DFT results

LDA predicts that the (010) facet of monoclinic Ge₂SSnTe₂ [Cm, No. 8] (4.2 Å film) has an ionization energy of 5.09 eV.

PBE gives the (001) facet of Si-I (20.4 Å film, hydrogen-capped) an ionization energy of 4.75 eV.

LDA predicts that a 2D sheet of rhombohedral BN (3 layers) (remark: doubtful) has an ionization energy of 5.95 eV.

PBEsol predicts that the (100) facet of orthorhombic LiP₅ [Pna2₁, No. 33] (5.3 Å film) has an ionization energy of 4.58 eV.

LDA gives the (100) facet of t-HfO₂ (9.0 Å film) an ionization energy of 5.54 eV.

r2SCAN predicts that the (110) facet of chalcopyrite As₂MgSi [I-42d, No. 122] (6.3 Å film) has an ionization energy of 5.30 eV.

LDA gives a 2D sheet of monoclinic As₂Se₃ [C2/m, No. 12] (1 layer) an ionization energy of 5.12 eV.

SCAN predicts that a (001) thin film of ClCs (about 14 Å thick, with Tl for the outermost Cs) has an ionization energy of 6.48 eV.

PBEsol gives the (001) facet of monoclinic GeO₄Si [P2₁, No. 4] (7.0 Å film) an ionization energy of 8.07 eV.

When GaS (P63/mmc) is measured, the ionisation energy is 6.5 eV. PBE+D4 gives a 2D sheet of rhombohedral GaS [R3m, No. 160] (4 layers) (remark: doubtful) an ionization energy of 5.68 eV.

r2SCAN predicts that the (11-20) facet of rhombohedral AsGa₄P₂Sb [R3m, No. 160] (10.0 Å film) has an ionization energy of 5.06 eV.

PBEsol+U gives the (100) facet of orthorhombic O₄SnTi [Pmn2₁, No. 31] (6.2 Å film) an ionization energy of 6.60 eV.